Zr3RuLiZn in I4/mmm; LDA (remark: doubtful: it includes the strain energy of another functional's geometry); mixing energy relative to Zr3RuZn2 and Zr3RuLi2 in the P4/mmm structure: -40.99 meV per atom